Computed values

compound & symmetry & system & functional & calculated band-gap energy [eV] \\
\hline
ZrS2 & - & sheet & HSE06 & 1.89 \\
PbCd$_5$SeTe$_5$ & P3m1, No. 156 & - & LDA & 0.34 \\
InB$_2$As$_3$ & P$\bar{6}$m2, No. 187 & under 2 GPa & LDA & 0.00 \\
HfW$_3$C$_2$ & P6$_3$/mmc, No. 194 & - & vdW-DF-cx & 0.00 \\